Calculated properties

Calculations on TiSnF6 in R-3 with r2SCAN yield a magnetization M of 0.00 μB/atom.
Calculations on Ta18N29 in Cm (no spin) with r2SCAN yield a formation energy from the elements of -1.24 eV atom⁻¹.
Calculations on IrV3O9 in P63/mmc with r2SCAN+U yield a volume per atom of 19.7 Å3/atom.
With r2SCAN, we obtain for Nb12InSnSi4C6 in P-6 a magnetization M of 0.00 μB/atom.
Calculations on Sc3W2Si4 in P41212 with a learned potential, on a structure that the potential relaxed and DFT didn't yield a MLIP-relaxed volume (no DFT relaxation) of 16.07 Å3/atom, an E_f (MLIP energy and geometry, not DFT-relaxed) of -0.640 eV atom⁻¹ and a machine-learned force field energy above the hull of competing phases (MLFF-optimised geometry, not optimised by DFT) of 11 meV/atom.
Calculations on Dy3InSe6 in Pnnm with r2SCAN yield a formation energy from the elements of -1.79 eV atom⁻¹.
Calculations on NiPdF8 in C2 with r2SCAN+rVV10 yield a density of 4.69 g/cm3, a formation energy with respect to competing phases of -7 meV/atom and a cohesion energy of 3.15 eV atom⁻¹.
With r2SCAN, we obtain for Ir3Si2 in P-3m1 a magnetization M of 0.00 μB/atom.
With r2SCAN, we obtain for Sc3InHfN5 in R3m a shear modulus of 150 GPa and a tensile modulus of 367 GPa.
With RPBE, we obtain for La2GaAl3(111) in Fmmm an E_ads(N) from RPBE of -1.27 eV.
As measured, Ti (P63/mmc) has a density of 4.507 g/cm³ (hcp, 293 K) and a cohesive energy of 473 kJ/mol (298 K). Calculations on alpha-Ti in P63/mmc with r2SCAN yield a density of 4.59 g/cm3, a cohesion energy of 4.67 eV atom⁻¹ and a density of states at the Fermi level of 0.811 per eV per atom.
With r2SCAN, we obtain for Er6Mg23 in Fm-3m a volume per atom of 24.3 Å3/atom.